DFT results

formula; method; mean K Bader volume [Å3]; mean Cl Bader volume [Å3]
CsCl-type potassium chloride; r2SCAN+rVV10; 20.0; 32.0